formula	symmetry	theory	result
SrY2Zn6	No. 191	r2SCAN meta-GGA	field gradient Vzz (Y) -2.93 ×10²¹ V/m²; field gradient's asymmetry (Y) 0.00; field gradient Vzz (Zn) 7.83 ×10²¹ V/m²; field gradient's asymmetry (Zn) 0.17; quadrupole coupling size (Zn) 23.1 MHz; highest NQR line (Zn) 6.89 MHz
β-AgGaO2	-	r2SCAN meta-GGA	field gradient Vzz (Ag) 6.15 ×10²¹ V/m²; field gradient's asymmetry (Ag) 0.99; field gradient Vzz (Ga) 0.47 ×10²¹ V/m²; field gradient's asymmetry (Ga) 0.67; quadrupole coupling size (Ga) 1.96 MHz; highest NQR line (Ga) 1.05 MHz
Pd3Sn2Sb	Cmcm	r2SCAN meta-GGA	field gradient Vzz (Sn) 4.81 ×10²¹ V/m²; field gradient's asymmetry (Sn) 0.54; field gradient Vzz (Sb) 2.76 ×10²¹ V/m²; field gradient's asymmetry (Sb) 0.29; quadrupole coupling size (Sb) 36.3 MHz; highest NQR line (Sb) 10.7 MHz
Rb2Pu3AsO12	No. 2	r2SCAN+U	field gradient Vzz (Rb) -1.09 ×10²¹ V/m²; field gradient's asymmetry (Rb) 0.43; quadrupole coupling size (Rb) 3.51 MHz; highest NQR line (Rb) 1.81 MHz; field gradient Vzz (As) -8.85 ×10²¹ V/m²; field gradient's asymmetry (As) 0.16
Ce2InBr8	No. 12	r2SCAN+U	field gradient Vzz (In) -7.02 ×10²¹ V/m²; field gradient's asymmetry (In) 0.54; quadrupole coupling size (In) 131 MHz; highest NQR line (In) 21.3 MHz
Sc4Zn2In5	No. 10	r2SCAN meta-GGA	field gradient Vzz (Zn) -2.69 ×10²¹ V/m²; field gradient's asymmetry (Zn) 0.10; quadrupole coupling size (Zn) 7.94 MHz; highest NQR line (Zn) 2.38 MHz
Nb3WFe8	No. 156	r2SCAN meta-GGA	field gradient Vzz (W) -2.97 ×10²¹ V/m²; field gradient's asymmetry (W) 0.00
LaMgSi	No. 129	r2SCAN meta-GGA	field gradient Vzz (La) 6.67 ×10²¹ V/m²; field gradient's asymmetry (La) 0.00; quadrupole coupling size (La) 33.2 MHz; highest NQR line (La) 7.12 MHz; field gradient Vzz (Mg) -0.50 ×10²¹ V/m²; field gradient's asymmetry (Mg) 0.00